DFT results

* (101)-oriented α-cristobalite SiO2 with a single-silanol surface concentration of 4.9 × 10¹⁴ cm⁻², surface O atom (bonded to H and Si, and to Zr of the adsorbate; 0.1 Å above the adsorbate-free surface's top heavy atom) beside the adsorbed product of the step O-H* + Zr(NEtMe)4 → O-Zr(NEtMe)3* + HNEtMe, coverage 0.61 per nm²: HSE06 ΔSCF on r2SCAN+rVV10 geometries (remark: its lab check passed, but had no case like this; the product may have lower forms) core-level O 1s binding energy (from the vacuum level of the adsorbate-free surface, calibrated to one measured line) 538.94 eV, core-level O 1s binding-energy shift (relative to the substrate's own line) 0.99 eV
* amorphous InGaZnO4, O atom (bonded to 1 In, 1 Ga and 1 Zn; 3.69 Å from the defect) at an O vacancy holding two H (charge +2; as one H on metal and a hydroxyl; the missing O was bonded to 3 In and 1 Zn; nearest metals Zn at 1.7 Å, In at 2.2 Å, In at 2.3 Å, In at 2.5 Å and Zn at 3.0 Å): r2SCAN (remark: such values missed their lab check; a learned potential made the glass) quadrupole coupling C_Q of ¹⁷O 5.59 MHz, field-gradient asymmetry η 0.80